PBEsol gives Ru5Si3 (space group Pbam, orthorhombic) a shear modulus of 124 GPa and a modulus of elasticity of 324 GPa.